Si₄O₅N₂/Si(001), added S atom (bonded to 1 H at 1.33 Å and 1 Si at 2.13 Å with an angle of 93°; 0.4 Å into the amorphous Si4O5N2 from the interface) at a Si dangling bond (backed by three Si, a model of the Pb1 centre) with added SH (charge 0; 0.4 Å into the Si from the interface) in a stack by DFT-HSE06 (remark: one small model of the interface) -> ground-state intrinsic atomic orbital (IAO) charge on the sulfur atom -0.17 e